Computed values

At the r2SCAN+rVV10 level, ZnAl2GeN4 (I-42m) shows a D_calc of 4.77 g/cm^3, an energy relative to the most stable decomposition products of 9 meV atom⁻¹ and a cohesive energy per atom of 5.08 eV/atom.

According to r²SCAN, Pr2Ni2Au (Cmmm) has a D_calc of 9.48 g/cm^3, an energy relative to the most stable decomposition products of 11 meV atom⁻¹ and a D(EF) of 0.78 per eV per atom.

According to BEEF-vdW, Ir₂Ni (Immm) has a D_calc of 18.16 g/cm^3, an energy relative to the most stable decomposition products of 6 meV atom⁻¹ and a D(EF) of 1.16 per eV per atom.

At the OFR2 level, RuNi₇ (Fm-3m) shows a D_calc of 9.79 g/cm^3 and a D(EF) of 1.55 per eV per atom.

According to r²SCAN, BaSi₆N₈ (Imm2) has a D_calc of 3.86 g/cm^3, an energy relative to the most stable decomposition products of -12 meV atom⁻¹ and a cohesive energy per atom of 5.88 eV/atom.

According to r2SCAN+rVV10, Hg2UO4 (P-1) (no spin) has a D_calc of 10.09 g/cm^3 and a cohesive energy per atom of 4.68 eV/atom.

At the r2SCAN+rVV10 level, SnAu₂BaS₄ (C222₁) shows a D_calc of 6.40 g/cm^3, an energy relative to the most stable decomposition products of -11 meV atom⁻¹ and a cohesive energy per atom of 4.09 eV/atom. Experimentally, it has a density of 6.34 g/cm³ (orthorhombic, calculated from lattice parameters).

At the r²SCAN level, ZnHg₂S₃ (Cmc2₁) shows a D_calc of 6.59 g/cm^3, an energy relative to the most stable decomposition products of 27 meV atom⁻¹ and a cohesive energy per atom of 2.34 eV/atom.